At the r2SCAN+rVV10 level, one Pd atom on free-standing monolayer 1H-MoSe2 with two neighbouring empty Se columns (where it lands) (remark: this method missed its lab check) shows a distance from the sheet's mid-plane of 1.32 Å.
According to transition-state theory on RPBE//r2SCAN+rVV10, the reaction Si3H8(g) → SiH(SiH3)2* + H* (dissociative adsorption) at two bonded surface atoms (bare Si and bare Si) on hydrogen-passivated silicon (110) surface outside the reaction site (cell cross-section 1.25 nm² parallel to the surface) (remark: r2SCAN+rVV10 missed its lab check on barriers) has a log10 of the reaction rate per free site in s⁻¹ from the gas at 1 Torr and 400 °C of -4.2, a log10 of the reaction rate per free site in s⁻¹ from the gas at 1 Torr and 600 °C of -3.1, a log10 of the reaction rate per free site in s⁻¹ from the gas at 1 Torr and 800 °C of -2.4 and a log10 of the reaction rate per free site in s⁻¹ from the gas at 1 Torr and 1000 °C of -1.8.
According to r2SCAN+rVV10, the etch step (*N)2(*NH)SiF + FNO(g) → (*N)2SiF2 + *NH(NO) (FNO breaking the Si-N back bond (to *NH)) on β-Si3N4(0001) with 6.0 × 10^14 cm⁻² NH2 and 6.0 × 10^14 cm⁻² NH (simulation cell with a 1.50 nm² cross-section parallel to the surface) has a bond length of the newly formed Si–F bond in the product state of 1.63 Å and a length of the new N-N bond in the product of 1.33 Å.
According to r2SCAN+rVV10, one Bi atom on free-standing monolayer h-BN with a single N vacancy (remark: this method missed its lab check) has an adsorption energy at the most stable site, relative to the isolated atom (positive = bound) of 3.34 eV, an energy at the top of the pass-through barrier, relative to the atom far from the sheet of 4.58 eV, a lowest-energy-site energy with respect to bulk bismuth of -0.80 eV, an ETS for penetration vs. bulk Bi of 7.13 eV, a most favorable site energy, adatom on the perfect sheet as reference of -3.17 eV and an energy of the penetration transition state referenced to the adatom on the pristine sheet of 4.76 eV.
At the r²SCAN level, a Zn atom (bonded to 4 O; 2.71 Å from the defect) at an O vacancy (charge 0; the missing O was bonded to 1 Ga and 2 Zn; nearest metals Zn at 1.6 Å, Ga at 1.7 Å, Zn at 1.8 Å, Zn at 2.7 Å and Zn at 3.3 Å) in InGaZnO4 with an amorphous structure (remark: such values missed their lab check; a learned potential made the glass) shows a C_Q(⁶⁷Zn) of 10.8 MHz and an electric field gradient asymmetry parameter of 0.17.
At the r2SCAN with half a core hole level, an O atom (neighbours Ga at 1.85 Å (which has 5 O), In at 2.05 Å (5 O), In at 2.05 Å (4 O)) in amorphous In-Ga-Zn-O (In:Ga:Zn = 4:1:1) (no defects, quench #2, broadening = 1 eV, energy calibrated to expt. ZnO peak) (remark: not checked against measurements; a learned potential made the glass) shows a X-ray absorption cross-section σ at O K-edge peak 1 of 2 of 1.01 Mb and an O K-edge absorption cross section at the 2nd of 2 peaks of 1.36 Mb.
At the r2SCAN on r2SCAN+rVV10 geometries level, a vacuum-separated HfO2 (100) slab containing 6 cation planes and constructed from the antipolar orthorhombic structure (space group Pbca) (orientation referred to a 10.0 Å × 5.2 Å × 5.0 Å cell, in-plane strain εxx = εyy = -3%, uncovered faces) (remark: not checked against measurements; it may have no barrier to the lower form; only metastable) shows a surface energy per unit area (mean of both faces, relative to the equally strained crystal) of 2.11 J m⁻², an E − E_bulk(monoclinic P21/c, unstrained) of 688.3 meV per cation and an abs. face-to-face vacuum-level offset of 0.00 eV.
At the PBE0-D3(BJ)//ωB97X-D3(BJ) level, gaseous SiPh (name: phenylsilicon) (remark: not checked against measurements) shows an IP_vert of 6.81 eV, an adiabatic ionization potential of 6.62 eV, a vertical electron affinity (VEA) of 1.24 eV, an electron affinity (adiabatic) of 1.32 eV and a vertical photodetachment energy of the anion of 1.30 eV.
According to r2SCAN-D4//ωB97X-D3(BJ), neutral loss of SH on electron ionization of gaseous TeH(SH) (products: TeH⁺ + SH + 2 e⁻) (remark: not checked against measurements) has a thermochemical threshold Eth(0 K) of 11.15 eV.
According to transition-state theory on optB88-vdW//r2SCAN+rVV10, the reaction O-H* + Si2H6 → O-SiH2(SiH3)* + H2 on methylated amorphous SiO2 (a model of SiOCH), with 2.8 Si-CH3 and 1.4 OH per nm² (1.45 nm² cell, gas at 10 Pa) (remark: r2SCAN+rVV10 missed its lab check on sticking probabilities; one patch of a glass that a learned potential made; the slab may have a lower form) has an Arrhenius activation energy of the reaction from the adsorbed state at 250 °C of 1.55 eV, a log10(k/s⁻¹) from the adsorbed state at 250 °C of -3.5, a common logarithm of the rate coefficient for the reverse process (per second) at 250 °C of -11.9 and a log10 γ (γ = reaction probability per collision) at 250 °C of -14.0.
At the one-shot HSE06 on r2SCAN+rVV10 orbitals and geometries level, a freestanding anatase (I41/amd) TiO2 (100) slab with 4 cation layers (clean slab) (remark: not checked against measurements; one-shot gaps come out too wide in this compound; the k-mesh can miss a band edge) shows an average bulk-based EA of the two surfaces of 3.93 eV.
According to rev-vdW-DF2, HI adsorbed on I-precovered (7.2 nm⁻²) Si-terminated CoSi2(111) (1.12 nm² of surface per periodic cell) has a d(I–H) in the adsorbate of 1.67 Å.
According to r2SCAN+rVV10, polar orthorhombic (Pca21) ZrO2 with Nb on 12.5% of the cation sites and N on 6.25% of the anion sites (zero external stress, one Zr28Nb4O60N4 SQS supercell, one domain, index 1 for the long axis and 3 for the polar axis, pointing along P relative to fluorite) (remark: not checked against measurements) has a stiffness coefficient C44 of 86 GPa, a stiffness coefficient C55 of 88 GPa and a stiffness coefficient C66 of 123 GPa.
At the HSE06 (partly with r2SCAN force constants) + T-matrix and Boltzmann transport level, Ni replacing C in 4H-SiC (4H, C k site, +2 charge state, off-center Ni, resembling a vacancy–interstitial pair, free-carrier scattering neglected, defect concentration 1×10²⁰ cm⁻³) (remark: the same calculation in r2SCAN missed its lab check on dopants that give free carriers; the defect's scattering is probably a little low; from a small supercell, whose images affect the defect strongly) shows an average inverse phonon lifetime due to defects at 2 THz of 1.2 ns⁻¹, an average inverse phonon lifetime due to defects at 3 THz of 40 ns⁻¹, an average inverse phonon lifetime due to defects at 4 THz of 98 ns⁻¹, an average inverse phonon lifetime due to defects at 6 THz of 210 ns⁻¹, an average inverse phonon lifetime due to defects at 8 THz of 160 ns⁻¹ and an average inverse phonon lifetime due to defects at 12 THz of 160 ns⁻¹.
At the r2SCAN-D4//ωB97X-D3(BJ) level, the gas-phase dissociative ionization e⁻ + GeCl4(PMe3) → GeCl3(PMe3)⁺ + Cl + 2 e⁻ (remark: not checked against measurements) shows a thermochemical threshold Eth(0 K) of 8.97 eV.
According to ωB97M-V/SMD//B3LYP-D4, the second transition state for hydrolysis of the Si–O bond in the SiO2 cluster model Si(OH)3-OSi(OH)3 in water (1 further explicit water, in pure water, associative path; at this point: Si-O breaks and 2 H transfers) has a WBI(Si–O_leaving) of 0.49, a central Si atomic charge (IAO) of 1.88 e and a net atomic charge of the leaving O from IAO population analysis of -1.02 e.
At the r2SCAN ΔSCF level, P on Si's site next to interstitial H in Si2N2O (Cmc21) (charge -2, atom: N with 1 H at 1.08 Å and 2 Si at 1.68 to 1.69 Å, 1.1 Å from the defect) (remark: such values missed their lab check) shows a N 1s BE shift vs. pristine crystal of -1.89 eV, a N 1s initial-state CLS vs. defect-free bulk of -1.94 eV and a final-state term of the N 1s CLS (referenced to the defect-free bulk) of 0.05 eV.
According to HSE06, missing O atom with F added, near the boundary of amorphous HfO2 on amorphous SiO2 (0.3 Å from interface 1 on the amorphous HfO2 side) (remark: one site in one model; not checked against measurements) has an Eb(F) referenced to F interstitial 4.8 Å inside a-SiO2, bound > 0, EF = EC of a-HfO2 of 2.46 eV.
According to CCSD(T)//ωB97X-D3(BJ), the gas-phase dissociative ionization e⁻ + MoBr(CO)3 → Mo(CO)3 + Br⁺ + 2 e⁻ (remark: not checked against measurements) has a thermochemical threshold Eth(0 K) of 14.70 eV.
According to ωB97X-D3(BJ), the gas-phase oxidative addition Ir(EtCp) + SiH2Cl2 → IrH(SiHCl2)(EtCp) has a change in entropy from reactants to products at 298 K and 1 bar of -202.7 J/(mol K) and a zero-point energy correction to the reaction enthalpy of 8.1 kJ mol⁻¹.
At the optB88-vdW//rev-vdW-DF2 level, the reaction 2 Co(acac)2(g) + 9 Al(N(CH3)2)3(g) → Co2Al9(s) + 4 CH3CHCH2(g) + 19 CH3NCH2(g) + 4 C2H4(g) + 8 HCN(g) + 8 CO(g) + 47/2 H2(g) (acac: acetylacetonate) (remark: this method missed its lab check, putting depositions too far uphill) shows an E_elec(products) − E_elec(reactants) of 56.78 eV, a Gibbs free energy of reaction at 200 °C and 1 bar partial pressure of each gas of 9.41 eV, a Gibbs free energy of reaction at 300 °C and 1 bar partial pressure of each gas of 1.20 eV and a Gibbs free energy of reaction at 400 °C and 1 bar partial pressure of each gas of -7.05 eV.
According to rev-vdW-DF2//r2SCAN+rVV10, the reaction N-H* + AlEt3 → N-AlEt2* + C2H6 (first ligand exchange) on AlN(10-10) surface with every top-layer Al capped by one NH2 and every top-layer N capped by one H (cell cross-section 0.93 nm² parallel to the surface) (remark: not checked against measurements) has a reactant adsorption energy (negative if bound) of -1.39 eV, a ΔE_rxn from the separated reactants to the separated products of -2.05 eV, a reaction energy ΔE, separated reactants → separated products, at the most favorable site found of -2.42 eV, an E(adsorbed products) − E(separated reactants), before desorption of -2.33 eV and a desorption energy of the gas-phase product of 0.29 eV.
At the transition-state theory on optB88-vdW//r2SCAN+rVV10 level, the reaction Mo(CO)6 → Mo(CO)5* + CO on TiN(111) capped by 1 ML O in the next-layer N positions, with one in three O bearing H (0.93 nm² slab cell, gas phase at 10 Pa) (remark: not checked against measurements) shows an activation energy from the local Arrhenius slope for gaseous product desorption at 250 °C of 0.29 eV and a log10 of the rate coefficient for desorption of the gaseous product in s⁻¹ at 250 °C of 11.8.
According to DD-r2SCAN, Ta replacing In in bixbyite In2O3 (Ia-3, No. 206) (lowest formation energy configuration for each q) (remark: not checked against measurements) has a relaxation volume in charge state +2 with the Fermi level at the valence band maximum of -1.7 Å³, a relaxation volume in charge state +2 with the Fermi level at the conduction band minimum of 9.7 Å³, a lower bound over defect orientations of the formation energy change per unit tensile biaxial strain in the (001) plane, charge +2, Fermi level at VBM of 14 meV/%, a biaxial strain coefficient of the defect formation energy ((001) plane, tensile positive), highest value over all orientations, charge state +2, Fermi energy at the valence-band edge of 28 meV/%, a lowest slope of formation energy vs. tensile strain among defect orientations, uniaxial stress along [110], charge +2, Fermi level at the valence band maximum of 6 meV/% and a max ∂E_form/∂ε for [110] uniaxial stress, tension positive, maximum taken over orientations, charge state q = +2, εF = VBM of 9 meV/%.